Calculated properties

compound & space group & theory & electronic DOS in a window of about ±0.4 eV centered on the Fermi energy [states/eV per atom] & frequency of the highest optical mode at Γ in the computed cell [cm-1] \\
\hline
Mo2TaBC & Pmc2_1 & DFT (PBEsol) & 0.508 & 599.2 \\